Computed values

| compound | system | method | remark | outward kinetic energy left to the SiH3 once it has escaped (estimated after a recoil of 4.047 eV) [eV] | outward kinetic energy left to the SiH3 once it has escaped (estimated after a recoil of 4.27 eV) [eV] |
|---|---|---|---|---|---|
| H-terminated Si(100)-(2×1) (one H per dimer atom) after addition of 5.1 HCl per nm² | recoil ejection of SiH3 from the surface, 1.18 nm² cell, 0 K, initial velocity along the outward normal given to the whole SiH₃ unit, which is anchored by 1 Si-Si bond and whose Si sits 2.39 Å below the top atom | r²SCAN molecular dynamics | not checked against measurements | 0.17 | 0.36 |